Calculated properties

Calculations on Sc at the Σ13 (510)[001] symmetric tilt grain boundary in bcc Mo (one solute atom per 0.76 nm²) with DFT (r2SCAN) (remark: only its sign was checked against measurements) yield a Rice-Wang change in the work of separation per solute atom (negative if embrittling) (solute at its most stable site on either fracture surface) of -0.74 eV and a change in the work of separation per area (solute at its most stable site on either fracture surface) of -0.16 J/m².
With DFT (r2SCAN), we obtain for an As vacancy in the interfacial region between HfO2 and the Ga-terminated GaAs(001) substrate (interface 1, upper (001) surface of GaAs, cation-terminated, adjoining HfO2: site 4.7 Å within GaAs, bonded to 4 Ga) (remark: one site in one model; a metastable level in HSE06; not converged with the cell's size; the same calculation in HSE06 missed its lab check) a transition level above valence band of GaAs (0/-1) of 0.45 eV.
Calculations on Ag on Ni's site in Ni3Si (Pm-3m) with RPBE on r2SCAN geometries (remark: not checked against measurements) yield a solution energy (against bulk Ag and bulk Ni) of 1.78 eV.
Calculations on a Hf atom (bonded to 5 O at 2.07 to 2.17 Å and 1 Hf at 3.42 Å; 1.9 Å from the defect's centre; 5.0 Å into the amorphous HfO2 from the interface) at an O vacancy (charge 0; 3.2 Å into the amorphous HfO2 from the interface) in a stack of amorphous HfO2 film on a monolayer of WS2 with r2SCAN ΔSCF on HSE06+D3(BJ) geometries (remark: atoms' shifts narrowly missed their lab check; one small model of the interface; the frozen core made Hf's shifts 21% too large in test molecules) yield a core-level Hf 4f binding-energy shift (relative to the mean line inside the amorphous HfO2 without the defect) of -0.57 eV.
Calculations on a shorted capacitor of polar (Pca21) Hf0.5Zr0.5O2 (001) between Ti-ended TiN(111) electrodes (8 cation planes thick, ordered alloy, rock-salt TiN strained to fit the film, abrupt single-domain model, polarization counted from cubic fluorite, polarized from bottom to top, with one added O atom between cation planes 7 and 8 from the bottom, one per 79 Å², neutral cell, planes counted from the interface that the polarization points away from) with r2SCAN+rVV10 (remark: not checked against measurements; the added atom left the layer that it was put in; the film became distorted at an interface) yield a density of states at the Fermi level in cation plane 7 of 0.058 per eV per cation and a density of states at the Fermi level in cation plane 8 of 0.33 per eV per cation.
Calculations on Si2N2O (Cmc21, orthorhombic) (sinoite-type, axes ordered c < b < a, [001] uniaxial tension, transverse and shear stresses relaxed) with DFT (r2SCAN) yield a volume change (at 15% tensile strain) of 11.0 %, a volume change (at 17.5% tensile strain) of 12.5 %, a volume change (at 20% tensile strain) of 14.2 %, a volume change (at 22.5% tensile strain) of 15.5 % and a volume change (at 25% tensile strain) of 17.3 %.
With optB88-vdW on rev-vdW-DF2 geometries, we obtain for an ordered monolayer of the silanetriol C6H7F9O3Si (O-H* + R-Si(OH)3 → O-Si(OH)2R* + H2O, R = 1H,1H,2H,2H-perfluorohexyl) on 4H-SiC(0001) surface with 1 ML OH (one per outermost Si atom) (3.05 molecules/nm², 1 per cell) (remark: not checked against measurements; on the hexagonally stacked one of this polytype's two terraces; the silanes aren't cross-linked) a reaction energy per molecule (from the uncoated surface and the gas, negative if favourable) of -1.38 eV.
With rev-vdW-DF2, we obtain for Si2Cl6 adsorbed on Si-terminated CoSi2(111) precovered with 8.1 Cl per nm² (1.12 nm² cell) (remark: the surface itself rearranges) a Cl-Si bond length within the adsorbate of 2.05 Å and a Si-Si bond length within the adsorbate of 2.34 Å.
With binary-encounter-Bethe (BEB) theory on G0W0 levels//ωB97X-D3(BJ), we obtain for gaseous AlCl(SH) (name: chloro(sulfanyl)aluminium) (remark: not checked against measurements) a total electron-impact ionization cross section at 10 eV of 0.200 Å², a total electron-impact ionization cross section at 12 eV of 0.759 Å², a total electron-impact ionization cross section at 15 eV of 2.51 Å², a total electron-impact ionization cross section at 20 eV of 5.40 Å², a total electron-impact ionization cross section at 30 eV of 8.78 Å² and a total electron-impact ionization cross section at 50 eV of 10.9 Å².
With LAK on r2SCAN geometries, we obtain for a Ga atom (bonded to 4 O; 3.54 Å from the defect) at an O vacancy with one H 2.1 Å away (charge -1; as H on metal; the missing O was bonded to 1 Ga and 2 Zn; the metals nearest to the vacant site are Zn at 1.4 Å, Ga at 1.6 Å, Zn at 2.8 Å, Zn at 3.4 Å and Zn at 3.6 Å) in amorphous form of InGaZnO4 (remark: such values missed their lab check; a learned potential made the glass; metals trap two of the electrons, and in HSE06 such forms are almost never as stable as charge +1) a quadrupole coupling C_Q of ⁷¹Ga of 20.2 MHz.
Calculations on an Os atom occupying a Si lattice site (OsSi) in beta-Si3N4 (P63/m, hexagonal) (charge +2, spin 1, about Cs symmetry, nucleus: Si with 4 N at 1.71 to 1.76 Å, 3.02 Å from the atom with the most spin, mean of 2 alike) with r2SCAN on HSE06 geometries (remark: the ground state is unsure) yield a net spin on the atom (in its Voronoi cell) of 0.011 electrons.
Calculations on Ni_n (n = 3) on O-precovered W(110) (½ ML O in threefold hollows, 2×1 periodicity) (most stable 3D or vertical isomer) with r2SCAN+rVV10 (remark: the heaped form may be barely stable, or a saddle) yield a shortest Ni-Ni distance within the cluster of 2.21 Å, a shortest distance to a surface O atom of 2.01 Å, a net Bader charge on the cluster of 0.33 e, a net Hirshfeld spin moment on the cluster of 2.7 μB and an adhesion energy against the free cluster frozen in this shape (positive if bound) of 5.06 eV.
With hybrid DFT (HSE06), we obtain for a La atom occupying a Hf lattice site neighboring a La atom occupying a Hf lattice site (LaHf–LaHf) in hafnon (HfSiO4) (charge 0, spin 1, about C1 symmetry, nucleus: O with 1 Si at 1.61 Å and 2 La at 2.35 to 2.39 Å, 5.57 Å from the atom with the most spin) (remark: the defect's images may have set the spin's place) an isotropic ¹⁷O hyperfine coupling a of -12.0 MHz, an axial ¹⁷O hyperfine coupling b (A∥ = a + 2b) of -29.3 MHz, a quadrupole coupling eQVzz/h of ¹⁷O of -6.39 MHz, a field-gradient asymmetry η of 0.70, a net spin on the atom (in its Voronoi cell) of 0.361 electrons and a net s spin on the atom (in its PAW sphere) of 0.006 electrons.
Calculations on the oxidation of the In–As bond in the InAs cluster model In(OH)2(H2O)-AsH2 by Br2 in aqueous solution (reactants plus 3 explicit H2O, etchant conc. 1 M, multistep oxidative route) with ωB97M-V/SMD//B3LYP-D4 (remark: this method missed its lab check; rough, as its top isn't a saddle; the metal has fewer neighbors than in many solids, so may react far more easily than its film; the metal may hold too few waters; ωB97M-V's barriers on metals are below measured ones) yield a Gibbs energy barrier at 25 °C (largest rise from the reactants or any minimum reached first) of 4.7 kJ/mol and a log10 of the Eyring rate per bond in s⁻¹ (25 °C, 1 mol/L of etchant) of 12.0.
With DFT (r2SCAN), we obtain for interstitial O near the interface of SiO2 on the polar faces of Al0.25Ga0.75N (0.5 Å into the amorphous SiO2 from interface 2, the N face, (000-1), of Al0.25Ga0.75N against SiO2, bonded to 1 Ga + 1 Si at charge +2, bonded to 1 Ga + 1 Si at charge -2) (remark: one site in one model; shallow levels aren't counted; includes a wider rearrangement of the stack; the defect moves or rebonds away from this site; its depth differs with its charge) a stable charge with the Fermi level at the VBM of Al0.25Ga0.75N of 1 e and a stable charge with the Fermi level at the CBM of Al0.25Ga0.75N of -2 e.
Calculations on a Ga atom (bonded to 4 O; 3.04 Å from the defect) at an O vacancy holding one H (charge +1; as H on metal; the missing O was bonded to 2 In and 2 Zn; nearest metals In at 1.9 Å, Zn at 2.0 Å, Zn at 2.2 Å, In at 3.0 Å and Ga at 3.0 Å) in amorphous phase of In-Ga-Zn-O with 1:1:4 cation stoichiometry with HSE06 on r2SCAN geometries (remark: such values missed their lab check; a learned potential made the glass) yield a quadrupole coupling C_Q of ⁷¹Ga of 16.9 MHz.